| Compound | Space group | Case | Theory | Remark | Highest phonon wavenumber at q = 0 (without LO–TO splitting) [1/cm] |
|---|---|---|---|---|---|
| Sn3Ba2O8 | C2/m | +1.5% biaxial strain in the (001) plane, other dimensions held | r²SCAN | without LO-TO splitting | 603 |
| Pt2RhSi | C2/m | - | MACE-MPA-0 (machine-learned potential) | without LO-TO splitting | 369 |
| WGeSi | Fdd2 | - | PET-OMAD-S (machine-learned potential) | without LO-TO splitting | 348 |
| Sn2InAu | P4mm | - | MACE-MPA-0 (machine-learned potential) | without LO-TO splitting | 98 |